{"compound": "Zn2SnO4 (P4122) with Ta on 25% of the Sn sites (3.1×10²¹ cm⁻³)", "system": "periodic array of neutral dopants, at the undoped r2SCAN lattice, no spin-orbit coupling", "method": "DFT-r2SCAN", "remark": "the same calculation in HSE06 missed its lab check", "Burstein–Moss shift of the undoped host at the same electron concentration in the rigid-band approximation [eV]": 1.912, "m*_opt (undoped host, rigid bands, same electron concentration) [m_e]": 0.591, "rigid-band unscreened plasma energy of the pristine host at equal electron density [eV]": 2.68}
{"compound": "In-site-doped In2O3 (Ia-3) with [Si]/([Si] + [In]) = 1.56% (4.8×10²⁰ cm⁻³)", "system": "periodic array of neutral dopants, site beside 6 O, at the undoped r2SCAN lattice, site symmetry -3, no spin-orbit coupling", "method": "TASK on r²SCAN geometries", "remark": "the same calculation in HSE06 missed its lab check; another form is close in energy, and other methods may prefer it", "Burstein–Moss shift of the undoped host at the same electron concentration in the rigid-band approximation [eV]": 0.768, "m*_opt (undoped host, rigid bands, same electron concentration) [m_e]": 0.345, "rigid-band unscreened plasma energy of the pristine host at equal electron density [eV]": 1.38}
{"compound": "F-43m ZnTe with [Na_Zn] = 1.1×10²¹ cm⁻³ (6.25% of Zn sites)", "system": "periodic array of neutral dopants, at the undoped r2SCAN+rVV10 lattice, no spin-orbit coupling", "method": "DFT-r2SCAN", "remark": "the same calculation in HSE06 missed its lab check", "optical band gap widening [eV]": 0.458, "free-hole optical mass m_opt [m_e]": 0.637, "bare plasma energy [eV]": 1.55}
{"compound": "In2O3 (Ia-3) with Hf on 1.56% of the In sites (4.8×10²⁰ cm⁻³)", "system": "periodic array of neutral dopants, site beside 6 O, at the undoped r2SCAN lattice, site symmetry 2, no spin-orbit coupling", "method": "TASK on r²SCAN geometries", "remark": "the same calculation in HSE06 missed its lab check; another form is close in energy, and other methods may prefer it", "Burstein–Moss shift of the undoped host at the same electron concentration in the rigid-band approximation [eV]": 0.768, "m*_opt (undoped host, rigid bands, same electron concentration) [m_e]": 0.345, "rigid-band unscreened plasma energy of the pristine host at equal electron density [eV]": 1.38}
{"compound": "In-site-doped In2O3 (Ia-3) with [Ce]/([Ce] + [In]) = 3.12% (9.5×10²⁰ cm⁻³)", "system": "periodic array of neutral dopants, site beside 6 O, at the undoped r2SCAN lattice, site symmetry 2, no spin-orbit coupling", "method": "LAK on r²SCAN geometries", "remark": "the same calculation in HSE06 missed its lab check; another form is close in energy, and other methods may prefer it; dopant states pin the Fermi level, so the carrier count is an estimate", "Burstein–Moss shift of the undoped host at the same electron concentration in the rigid-band approximation [eV]": 0.673, "m*_opt (undoped host, rigid bands, same electron concentration) [m_e]": 0.313, "rigid-band unscreened plasma energy of the pristine host at equal electron density [eV]": 1.21}
{"compound": "F-43m InSb containing 4.5×10²⁰ cm⁻³ of Si_In defects (3.12% of In sites)", "system": "periodic array of neutral dopants, at the undoped r2SCAN+rVV10 lattice, no spin-orbit coupling", "method": "TASK on r²SCAN geometries", "remark": "the same calculation in HSE06 missed its lab check; the sampled k-points may miss some valleys", "optical gap widening in a charged cell of the undoped host with as many extra electrons and a uniform positive background [eV]": 1.076, "electron effective mass from the plasma frequency (undoped host in jellium, same n) [m_e]": 0.191, "unscreened ħω_p (undoped host, same electron count, jellium background) [eV]": 1.80}